Relaxed structures from a DFT study of Sc at the coincidence interface of Cu(111) with β-Si3N4(0001)

They can include metastable forms and reference structures, such as a clean host or a free molecule. Learned potentials proposed many of the starting structures, and made any amorphous part.

A slab (Cu60N32ScSi24), relaxed in r2SCAN with the first 23 atoms held:
117
Lattice="7.5849 0 0 -3.7924 6.5687 0 0 0 37.65" pbc="T T F"
N 2.398 0.211 15.464
N 6.218 1.977 15.464
Si 0.215 2.674 15.516
N 0.006 4.386 15.549
N 2.779 4.402 15.464
Si -1.581 5.061 15.516
Si 1.384 5.423 15.516
Si 2.376 1.151 16.909
Si 5.415 1.488 16.909
N 1.024 2.183 16.947
N 3.798 2.197 16.91
Si 3.604 3.951 16.909
N -2.411 4.607 16.947
N 1.406 6.37 16.947
Cu 0.073 2.856 18.585
Cu -1.353 5.094 18.585
Cu 1.298 5.21 18.585
Cu 3.698 0.677 18.944
Cu 5.165 2.87 18.944
Cu 2.532 3.043 18.944
Cu 1.276 0.68 18.962
Cu 6.373 0.77 18.962
Cu 3.747 5.14 18.962
Sc 3.71 2.174 6.073
Si 0.037 2.42 6.411
N -0.041 4.33 6.518
N 5.86 2.013 6.619
N 2.667 0.336 6.726
N 2.808 4.169 6.749
Si -1.534 5.229 6.692
Si 1.402 5.007 7.009
N 0.848 2.064 8.122
Si 2.291 1.141 8.203
Si 5.387 1.438 8.154
N 3.753 2.191 8.184
Si 3.656 3.973 8.236
N -2.386 4.719 8.185
N 1.47 6.257 8.195
N 6.15 1.937 9.633
Si 0.157 2.619 9.6
N 0.018 4.357 9.603
N 2.402 0.229 9.674
N 2.823 4.396 9.69
Si -1.556 5.082 9.663
Si 1.406 5.379 9.712
Si 2.391 1.172 11.122
Si 5.362 1.503 11.114
N 0.977 2.167 11.081
N 3.784 2.192 11.111
Si 3.62 3.904 11.143
N -2.385 4.605 11.114
N 1.403 6.348 11.127
N 2.381 0.223 12.567
N 6.202 1.959 12.556
Si 0.198 2.664 12.563
N 0.01 4.382 12.566
N 2.801 4.405 12.575
Si -1.573 5.069 12.584
Si 1.392 5.41 12.596
Si 2.404 1.169 14.026
Si 5.382 1.509 14.025
N 1.004 2.185 14.019
N 3.796 2.195 14.034
Si 3.606 3.911 14.033
N -2.398 4.612 14.029
N 1.408 6.357 14.032
Cu 0.005 4.387 20.652
Cu -1.215 2.215 20.941
Cu 1.266 2.209 20.925
Cu -2.511 4.383 20.926
Cu 2.494 4.415 20.941
Cu -1.266 6.527 20.941
Cu 1.258 6.567 20.927
Cu 0.004 0.008 20.98
Cu 3.797 2.197 20.958
Cu 0.002 1.477 23.006
Cu 2.522 1.46 22.987
Cu 5.067 1.471 22.989
Cu -1.25 3.67 22.96
Cu 1.245 3.669 22.956
Cu 3.783 3.669 22.988
Cu -2.527 5.843 23.007
Cu -0.001 5.831 22.96
Cu 2.52 5.849 23.005
Cu 3.792 0.736 25.037
Cu -0.002 2.936 25.05
Cu 2.516 2.93 25.035
Cu 5.054 2.937 25.036
Cu 1.253 5.12 25.049
Cu 1.254 0.741 25.062
Cu 6.319 0.737 25.062
Cu -1.265 5.116 25.051
Cu 3.79 5.125 25.061
Cu 2.519 0.011 27.103
Cu 5.047 0.01 27.11
Cu 7.575 0.013 27.141
Cu -1.272 2.205 27.1
Cu 1.253 2.205 27.111
Cu 3.783 2.202 27.096
Cu -2.535 4.394 27.112
Cu -0.01 4.391 27.124
Cu 2.517 4.393 27.1
Cu 2.498 1.464 29.137
Cu 5.06 1.466 29.137
Cu 3.777 3.684 29.137
Cu -0.015 1.511 29.185
Cu -1.263 3.673 29.186
Cu 1.235 3.675 29.188
Cu -2.511 5.838 29.184
Cu -0.015 5.835 29.186
Cu 2.483 5.834 29.186
Cu 1.248 0.744 31.134
Cu 6.309 0.741 31.135
Cu 3.78 0.786 31.123
Cu 2.554 2.911 31.123
Cu 5.005 2.911 31.122
Cu 3.782 5.125 31.135

A slab (Cu59N32ScSi24), relaxed in r2SCAN with the first 23 atoms held:
116
Lattice="7.5849 0 0 -3.7924 6.5687 0 0 0 37.65" pbc="T T F"
N 2.398 0.211 15.464
N 6.218 1.977 15.464
Si 0.215 2.674 15.516
N 0.006 4.386 15.549
N 2.779 4.402 15.464
Si -1.581 5.061 15.516
Si 1.384 5.423 15.516
Si 2.376 1.151 16.909
Si 5.415 1.488 16.909
N 1.024 2.183 16.947
N 3.798 2.197 16.91
Si 3.604 3.951 16.909
N -2.411 4.607 16.947
N 1.406 6.37 16.947
Cu 0.073 2.856 18.585
Cu -1.353 5.094 18.585
Cu 1.298 5.21 18.585
Cu 3.698 0.677 18.944
Cu 5.165 2.87 18.944
Cu 2.532 3.043 18.944
Cu 1.276 0.68 18.962
Cu 6.373 0.77 18.962
Cu 3.747 5.14 18.962
N 0.006 4.386 6.497
N 2.367 0.26 6.712
N 6.191 1.925 6.712
N 2.837 4.404 6.712
Si -0.025 2.71 6.966
Si 1.473 5.197 6.966
Si -1.43 5.251 6.966
Si 2.404 1.184 8.116
Si 5.373 1.495 8.116
Si 3.619 3.911 8.116
N 3.798 2.196 8.157
N 1.031 2.269 8.218
N -2.34 4.557 8.218
N 1.327 6.332 8.218
N 2.35 0.248 9.64
N 6.21 1.916 9.64
N 0.006 4.386 9.644
N 2.835 4.425 9.64
Si 0.184 2.659 9.695
Si -1.579 5.095 9.695
Si 1.413 5.404 9.695
Si 2.412 1.17 11.1
Si 5.38 1.509 11.1
N 1.013 2.193 11.131
N 3.798 2.196 11.111
Si 3.603 3.91 11.1
N -2.397 4.61 11.131
N 1.402 6.355 11.131
N 2.387 0.226 12.563
N 6.211 1.96 12.563
Si 0.203 2.672 12.588
N 0.006 4.386 12.589
N 2.797 4.404 12.563
Si -1.577 5.072 12.588
Si 1.392 5.414 12.588
Si 2.409 1.169 14.017
Si 5.383 1.507 14.017
N 1.01 2.185 14.037
N 3.798 2.196 14.043
Si 3.603 3.913 14.017
N -2.403 4.617 14.038
N 1.41 6.357 14.037
Cu 0.006 4.385 20.654
Cu -1.213 2.212 20.939
Cu 1.268 2.207 20.926
Cu -2.509 4.381 20.925
Cu 2.497 4.415 20.938
Cu -1.264 6.526 20.938
Cu 1.262 6.567 20.926
Cu 0.005 0.008 20.98
Cu 3.799 2.196 20.96
Cu 0.003 1.474 23.009
Cu 2.525 1.457 22.988
Cu 5.071 1.468 22.993
Cu -1.247 3.665 22.957
Cu 1.25 3.666 22.956
Cu 3.787 3.668 22.988
Cu -2.527 5.843 22.995
Cu 0.004 5.83 22.956
Cu 2.523 5.849 23.007
Cu 3.797 0.736 25.041
Cu -0.003 2.933 25.049
Cu 2.523 2.925 25.036
Cu 5.056 2.933 25.041
Cu -1.27 5.119 25.025
Cu 1.256 5.122 25.047
Cu 1.255 0.734 25.059
Cu 6.318 0.737 25.077
Cu 3.796 5.128 25.057
Cu 2.531 0.01 27.09
Cu 5.054 0.004 27.141
Cu -1.263 2.204 27.129
Cu 1.258 2.187 27.089
Cu 3.797 2.194 27.113
Cu -2.528 4.387 27.098
Cu -0.031 4.405 27.085
Cu 2.534 4.399 27.079
Cu 7.57 0.016 27.158
Cu 1.224 3.681 29.057
Cu -2.496 5.832 29.127
Cu 0.011 1.517 29.243
Cu 2.511 1.474 29.156
Cu 5.081 1.455 29.185
Cu -1.259 3.674 29.215
Cu 3.78 3.67 29.155
Cu -0.011 5.835 29.219
Cu 2.494 5.808 29.246
Cu 1.31 0.635 31.162
Cu 6.342 0.72 31.208
Cu 3.77 0.822 31.18
Cu 4.976 2.905 31.178
Cu 3.917 5.133 31.164
Sc 2.206 3.122 31.352

A slab (Cu59N32ScSi24), relaxed in r2SCAN with the first 23 atoms held:
116
Lattice="7.5849 0 0 -3.7924 6.5687 0 0 0 37.65" pbc="T T F"
N 2.398 0.211 15.464
N 6.218 1.977 15.464
Si 0.215 2.674 15.516
N 0.006 4.386 15.549
N 2.779 4.402 15.464
Si -1.581 5.061 15.516
Si 1.384 5.423 15.516
Si 2.376 1.151 16.909
Si 5.415 1.488 16.909
N 1.024 2.183 16.947
N 3.798 2.197 16.91
Si 3.604 3.951 16.909
N -2.411 4.607 16.947
N 1.406 6.37 16.947
Cu 0.073 2.856 18.585
Cu -1.353 5.094 18.585
Cu 1.298 5.21 18.585
Cu 3.698 0.677 18.944
Cu 5.165 2.87 18.944
Cu 2.532 3.043 18.944
Cu 1.276 0.68 18.962
Cu 6.373 0.77 18.962
Cu 3.747 5.14 18.962
Sc 2.918 2.247 5.973
N 0.086 4.394 6.508
Si 0.258 2.553 6.578
N 6.232 2.035 6.667
N 2.852 4.232 6.688
Si 1.565 5.372 6.674
N 2.49 0.273 6.792
Si -1.276 5.211 7.023
N 3.815 2.169 8.04
Si 5.492 1.489 8.056
N 1.04 2.169 8.215
Si 3.664 3.929 8.169
N -2.337 4.638 8.228
N 1.507 6.32 8.158
Si 2.387 1.129 8.301
N 6.203 1.962 9.614
Si 0.206 2.657 9.634
N 0.044 4.388 9.605
N 2.857 4.389 9.636
Si 1.452 5.406 9.633
N 2.418 0.201 9.729
Si -1.536 5.051 9.735
Si 5.401 1.499 11.08
N 1.01 2.184 11.112
N 3.809 2.184 11.079
Si 3.616 3.896 11.117
N -2.386 4.594 11.145
N 1.445 6.344 11.091
Si 2.414 1.176 11.157
N 6.212 1.959 12.549
N 2.391 0.222 12.587
Si 0.205 2.67 12.576
N 0.015 4.389 12.566
N 2.803 4.395 12.558
Si -1.567 5.067 12.606
Si 1.404 5.416 12.569
Si 2.409 1.174 14.037
Si 5.389 1.506 14.016
N 1.009 2.189 14.028
N 3.801 2.195 14.027
Si 3.603 3.911 14.027
N -2.401 4.611 14.037
N 1.418 6.353 14.021
Cu 0.004 4.389 20.652
Cu 5.051 0 20.927
Cu -1.216 2.216 20.942
Cu 1.265 2.212 20.926
Cu -2.511 4.384 20.927
Cu 2.492 4.417 20.942
Cu -1.267 6.528 20.942
Cu 0.004 0.009 20.981
Cu 3.798 2.198 20.956
Cu 0.002 1.48 23.007
Cu 2.522 1.463 22.984
Cu 5.066 1.474 22.99
Cu -1.249 3.672 22.96
Cu 1.243 3.672 22.961
Cu 3.783 3.671 22.985
Cu -2.527 5.845 23.009
Cu 0 5.833 22.96
Cu 2.52 5.852 23.006
Cu 3.791 0.74 25.035
Cu 2.516 2.934 25.034
Cu 5.054 2.943 25.034
Cu 1.257 0.748 25.06
Cu 6.318 0.742 25.06
Cu -0.003 2.941 25.058
Cu -1.263 5.118 25.052
Cu 1.252 5.124 25.058
Cu 3.789 5.125 25.061
Cu -0.009 0.018 27.124
Cu 2.522 0.018 27.102
Cu 5.045 0.02 27.112
Cu 1.257 2.212 27.115
Cu 3.78 2.209 27.091
Cu 6.308 2.209 27.102
Cu -2.535 4.396 27.112
Cu -0.013 4.398 27.14
Cu 2.517 4.395 27.106
Cu 5.045 1.48 29.137
Cu -0.012 1.517 29.167
Cu 2.502 1.501 29.155
Cu -1.266 3.678 29.197
Cu 1.249 3.672 29.191
Cu 3.753 3.674 29.157
Cu -2.503 5.843 29.157
Cu -0.013 5.844 29.192
Cu 2.488 5.839 29.17
Cu 1.253 0.709 31.091
Cu 3.763 0.811 31.095
Cu 6.299 0.756 31.117
Cu 4.974 2.92 31.096
Cu 3.836 5.158 31.092

A slab (Cu59N32ScSi24), relaxed in r2SCAN with the first 23 atoms held:
116
Lattice="7.5849 0 0 -3.7924 6.5687 0 0 0 37.65" pbc="T T F"
N 2.398 0.211 15.464
N 6.218 1.977 15.464
Si 0.215 2.674 15.516
N 0.006 4.386 15.549
N 2.779 4.402 15.464
Si -1.581 5.061 15.516
Si 1.384 5.423 15.516
Si 2.376 1.151 16.909
Si 5.415 1.488 16.909
N 1.024 2.183 16.947
N 3.798 2.197 16.91
Si 3.604 3.951 16.909
N -2.411 4.607 16.947
N 1.406 6.37 16.947
Cu 0.073 2.856 18.585
Cu -1.353 5.094 18.585
Cu 1.298 5.21 18.585
Cu 3.698 0.677 18.944
Cu 5.165 2.87 18.944
Cu 2.532 3.043 18.944
Cu 1.276 0.68 18.962
Cu 6.373 0.77 18.962
Cu 3.747 5.14 18.962
N 0.006 4.386 6.496
N 2.367 0.26 6.712
N 6.191 1.925 6.712
N 2.837 4.405 6.712
Si -0.025 2.71 6.966
Si 1.473 5.197 6.966
Si -1.43 5.251 6.966
Si 2.404 1.184 8.115
Si 5.373 1.495 8.115
Si 3.619 3.911 8.115
N 3.798 2.197 8.156
N 1.031 2.269 8.218
N -2.34 4.557 8.217
N 1.327 6.332 8.218
N 2.35 0.248 9.64
N 6.21 1.916 9.64
N 0.006 4.386 9.644
N 2.835 4.425 9.64
Si 0.184 2.659 9.694
Si -1.579 5.095 9.694
Si 1.413 5.404 9.694
Si 2.412 1.17 11.1
Si 5.38 1.509 11.1
N 1.013 2.193 11.131
N 3.798 2.197 11.111
Si 3.603 3.91 11.1
N -2.397 4.611 11.131
N 1.402 6.355 11.131
N 2.387 0.226 12.563
N 6.211 1.96 12.563
Si 0.203 2.672 12.588
N 0.006 4.386 12.588
N 2.797 4.404 12.563
Si -1.577 5.072 12.588
Si 1.392 5.414 12.588
Si 2.409 1.169 14.017
Si 5.383 1.508 14.017
N 1.01 2.185 14.037
N 3.798 2.196 14.043
Si 3.603 3.913 14.017
N -2.403 4.617 14.037
N 1.41 6.357 14.037
Cu 0.008 4.388 20.654
Cu -1.211 2.217 20.935
Cu 1.271 2.209 20.927
Cu -2.509 4.383 20.927
Cu 2.499 4.415 20.939
Cu -1.264 6.531 20.943
Cu 1.261 6.567 20.923
Cu 0.006 0.009 20.979
Cu 3.798 2.199 20.96
Cu 0.007 1.478 22.999
Cu 2.526 1.462 22.996
Cu 5.071 1.472 22.983
Cu -1.244 3.668 22.957
Cu 1.255 3.667 22.958
Cu 3.786 3.669 22.996
Cu -2.526 5.845 23.006
Cu 0.005 5.832 22.958
Cu 2.524 5.849 22.999
Cu 3.798 0.74 25.035
Cu 6.326 0.737 25.044
Cu 0.012 2.934 25.044
Cu 5.058 2.936 25.034
Cu -1.262 5.118 25.037
Cu 1.266 5.115 25.044
Cu 1.256 0.751 25.065
Cu 2.523 2.931 25.063
Cu 3.786 5.125 25.064
Cu 0.001 0.012 27.13
Cu 2.511 0.019 27.081
Cu 5.069 0.007 27.083
Cu -1.252 2.194 27.072
Cu 3.796 2.198 27.117
Cu -2.542 4.404 27.09
Cu 0.018 4.38 27.098
Cu 1.27 2.224 27.177
Cu 2.515 4.379 27.164
Cu 5.102 1.447 29.131
Cu -1.259 3.681 29.064
Cu -0.019 5.835 29.064
Cu 0.01 1.496 29.174
Cu 2.558 1.469 29.181
Cu 3.806 3.634 29.18
Cu -2.51 5.839 29.212
Cu 2.513 5.827 29.172
Sc 1.156 3.728 30.144
Cu 4.031 0.467 31.094
Cu 5.414 2.861 31.095
Cu 6.484 0.645 31.152
Cu 1.377 0.797 31.161
Cu 3.794 4.992 31.161
Cu 3.087 2.607 31.406

A slab (Cu60N32ScSi24, net moment 1 μB), relaxed in r2SCAN with the first 23 atoms held:
117
Lattice="7.5849 0 0 -3.7924 6.5687 0 0 0 37.65" pbc="T T F"
N 2.398 0.211 15.464
N 6.218 1.977 15.464
Si 0.215 2.674 15.516
N 0.006 4.386 15.549
N 2.779 4.402 15.464
Si -1.581 5.061 15.516
Si 1.384 5.423 15.516
Si 2.376 1.151 16.909
Si 5.415 1.488 16.909
N 1.024 2.183 16.947
N 3.798 2.197 16.91
Si 3.604 3.951 16.909
N -2.411 4.607 16.947
N 1.406 6.37 16.947
Cu 0.073 2.856 18.585
Cu -1.353 5.094 18.585
Cu 1.298 5.21 18.585
Cu 3.698 0.677 18.944
Cu 5.165 2.87 18.944
Cu 2.532 3.043 18.944
Cu 1.276 0.68 18.962
Cu 6.373 0.77 18.962
Cu 3.747 5.14 18.962
Sc 3.626 6.525 6.011
N -0.033 4.461 6.54
Si 1.368 5.581 6.635
N 1.896 0.251 6.769
N 6.49 1.757 6.814
N 2.903 4.766 6.816
Si -1.647 5.141 6.757
Si 0.031 2.907 7.149
N 3.795 2.214 7.986
Si 2.38 1.198 8.124
Si 5.379 1.495 8.142
Si 3.605 3.948 8.132
N -2.312 4.476 8.225
N 1.224 6.388 8.237
N 1.135 2.412 8.31
N 2.329 0.257 9.619
N 6.23 1.935 9.643
N 2.831 4.452 9.635
N 0.001 4.402 9.675
Si -1.58 5.091 9.669
Si 1.395 5.434 9.65
Si 0.204 2.7 9.76
Si 2.417 1.171 11.098
Si 5.384 1.509 11.101
N 3.801 2.207 11.061
Si 3.603 3.93 11.093
N -2.398 4.626 11.122
N 1.404 6.36 11.124
N 1.021 2.192 11.167
N 2.399 0.228 12.558
N 6.207 1.967 12.565
Si 0.201 2.676 12.61
N 0.007 4.387 12.592
N 2.798 4.405 12.559
Si -1.576 5.074 12.582
Si 1.393 5.418 12.579
Si 2.413 1.168 14.018
Si 5.381 1.507 14.019
N 1.012 2.18 14.045
N 3.798 2.199 14.032
Si 3.603 3.917 14.015
N -2.403 4.622 14.033
N 1.411 6.356 14.035
Cu 0.005 4.387 20.653
Cu -1.215 2.215 20.94
Cu 1.266 2.21 20.926
Cu -2.511 4.383 20.926
Cu 2.494 4.416 20.94
Cu -1.267 6.528 20.94
Cu 1.258 6.567 20.927
Cu 0.004 0.008 20.981
Cu 3.797 2.197 20.958
Cu 0.002 1.477 23.006
Cu 2.522 1.46 22.987
Cu 5.067 1.471 22.989
Cu -1.251 3.67 22.96
Cu 1.245 3.67 22.956
Cu 3.783 3.669 22.988
Cu -2.527 5.843 23.007
Cu -0.002 5.832 22.959
Cu 2.52 5.85 23.005
Cu 3.792 0.737 25.037
Cu -0.002 2.937 25.05
Cu 2.516 2.931 25.035
Cu 5.053 2.938 25.036
Cu 1.253 5.121 25.049
Cu 1.254 0.742 25.061
Cu 6.319 0.737 25.062
Cu -1.266 5.117 25.051
Cu 3.79 5.125 25.061
Cu 2.519 0.012 27.103
Cu 5.047 0.011 27.11
Cu 7.575 0.014 27.141
Cu -1.272 2.205 27.1
Cu 1.253 2.206 27.111
Cu 3.782 2.203 27.096
Cu -2.535 4.395 27.112
Cu -0.01 4.392 27.124
Cu 2.517 4.394 27.1
Cu 2.498 1.465 29.137
Cu 5.06 1.467 29.137
Cu 3.777 3.685 29.137
Cu -0.016 1.512 29.185
Cu -1.263 3.674 29.186
Cu 1.235 3.676 29.188
Cu -2.511 5.839 29.184
Cu -0.015 5.836 29.186
Cu 2.483 5.835 29.186
Cu 1.248 0.746 31.134
Cu 6.308 0.743 31.135
Cu 3.779 0.787 31.123
Cu 2.554 2.913 31.124
Cu 5.005 2.912 31.122
Cu 3.782 5.127 31.135
